Calculated properties

gaseous AlClBr2⁺, doublet, cation of: dibromochloroaluminium | ωB97X-D3(BJ) | Hirshfeld charge on the Al atom: 0.65 e | Hirshfeld charge on the Cl atom: -0.04 e | Hirshfeld charge on each Br atom: 0.20 e | Hirshfeld spin population on the Al atom: 0.01 | Hirshfeld spin population on the Cl atom: 0.00 | Hirshfeld spin population on each Br atom: 0.50
gaseous AlH2(OEt)⁻, doublet, anion of: ethoxodihydridoaluminium | ωB97X-D3(BJ) | Hirshfeld charge on the Al atom: -0.07 e | Hirshfeld charge on each lone H on the central Al: -0.24 e | Hirshfeld charge on the ethoxo ligand: -0.45 e | Hirshfeld spin population on the Al atom: 0.81 | Hirshfeld spin population on each lone H on the central Al: 0.05 | Hirshfeld spin population on the ethoxo ligand: 0.08
gaseous AlMe2(SMe)⁺, doublet, cation of: (methanethiolato)dimethylaluminium | ωB97X-D3(BJ) | Hirshfeld charge on the Al atom: 0.67 e | Hirshfeld charge on each methyl ligand: -0.07 e | Hirshfeld charge on the methanethiolato ligand: 0.47 e | Hirshfeld spin population on the Al atom: 0.04 | Hirshfeld spin population on each methyl ligand: 0.01 | Hirshfeld spin population on the methanethiolato ligand: 0.95
gaseous AlMe(OH)2, name: dihydroxo(methyl)aluminium | ωB97X-D3(BJ) | Hirshfeld charge on the Al atom: 0.66 e | Hirshfeld charge on the methyl ligand: -0.16 e | Hirshfeld charge on each hydroxo ligand: -0.24 e
gaseous AlMe3(thf), name: trimethyl(tetrahydrofuran)aluminium | ωB97X-D3(BJ) | Hirshfeld charge on the Al atom: 0.43 e | Hirshfeld charge on each methyl ligand: -0.25 e | Hirshfeld charge on the tetrahydrofuran ligand: 0.32 e
gaseous AlCl2Br, name: bromodichloroaluminium | ωB97X-D3(BJ) | Hirshfeld charge on the Al atom: 0.51 e | Hirshfeld charge on each Cl atom: -0.18 e | Hirshfeld charge on the Br atom: -0.15 e
gaseous AlH(SMe)⁺, singlet, cation of: hydrido(methanethiolato)aluminium | ωB97X-D3(BJ) | Hirshfeld charge on the Al atom: 0.90 e | Hirshfeld charge on the lone H on the central Al: -0.04 e | Hirshfeld charge on the methanethiolato ligand: 0.15 e
gaseous AlMe2(O2CH), name: (formato)dimethylaluminium | ωB97X-D3(BJ) | Hirshfeld charge on the Al atom: 0.56 e | Hirshfeld charge on each methyl ligand: -0.19 e | Hirshfeld charge on the formato ligand: -0.18 e
gaseous AlMe3(NMe3)⁺, doublet, cation of: trimethyl(trimethylamine)aluminium | ωB97X-D3(BJ) | Hirshfeld charge on the Al atom: 0.52 e | least positive Hirshfeld charge on one methyl ligand: -0.13 e | most positive Hirshfeld charge on one methyl ligand: 0.24 e | Hirshfeld charge on the trimethylamine ligand: 0.49 e | Hirshfeld spin population on the Al atom: 0.12 | lowest Hirshfeld spin population on one methyl ligand: 0.04
gaseous AlH(nBu), name: butylhydridoaluminium | ωB97X-D3(BJ) | Hirshfeld charge on the Al atom: 0.27 e | Hirshfeld charge on the lone H on the central Al: -0.17 e | Hirshfeld charge on the butyl ligand: -0.10 e | Hirshfeld spin population on the Al atom: 0.79 | Hirshfeld spin population on the lone H on the central Al: 0.08 | Hirshfeld spin population on the butyl ligand: 0.14
gaseous AlH(NCO)⁻, singlet, anion of: hydrido(isocyanato)aluminium | ωB97X-D3(BJ) | Hirshfeld charge on the Al atom: -0.18 e | Hirshfeld charge on the H atom: -0.27 e | Hirshfeld charge on the isocyanato ligand: -0.56 e
gaseous AlCl2(SMe)⁻, doublet, anion of: dichloro(methanethiolato)aluminium | ωB97X-D3(BJ) | Hirshfeld charge on the Al atom: 0.09 e | Hirshfeld charge on each Cl atom: -0.36 e | Hirshfeld charge on the methanethiolato ligand: -0.37 e | Hirshfeld spin population on the Al atom: 0.73 | lowest Hirshfeld spin population on one Cl atom: 0.07 | highest Hirshfeld spin population on one Cl atom: 0.08
gaseous Al(NH2)3⁺, doublet, cation of: triamidoaluminium | ωB97X-D3(BJ) | Hirshfeld charge on the Al atom: 0.75 e | least positive Hirshfeld charge on one amido ligand: -0.08 e | most positive Hirshfeld charge on one amido ligand: 0.40 e | Hirshfeld spin population on the Al atom: 0.03 | lowest Hirshfeld spin population on one amido ligand: 0.05 | highest Hirshfeld spin population on one amido ligand: 0.89
gaseous AlHEt2⁻, doublet, anion of: diethylhydridoaluminium | ωB97X-D3(BJ) (remark: the ion is at best metastable) | Hirshfeld charge on the Al atom: 0.01 e | Hirshfeld charge on the lone H on the central Al: -0.24 e | Hirshfeld charge on each ethyl ligand: -0.39 e | Hirshfeld spin population on the Al atom: 0.76 | Hirshfeld spin population on the lone H on the central Al: 0.04 | Hirshfeld spin population on each ethyl ligand: 0.1
gaseous AlCl(OH), name: chloro(hydroxo)aluminium | ωB97X-D3(BJ) | Hirshfeld charge on the Al atom: 0.45 e | Hirshfeld charge on the Cl atom: -0.22 e | Hirshfeld charge on the hydroxo ligand: -0.23 e | Hirshfeld spin population on the Al atom: 0.81 | Hirshfeld spin population on the Cl atom: 0.10 | Hirshfeld spin population on the hydroxo ligand: 0.09
gaseous AlF3, name: aluminium trifluoride | ωB97X-D3(BJ) | Hirshfeld charge on the Al atom: 0.86 e | Hirshfeld charge on each F atom: -0.29 e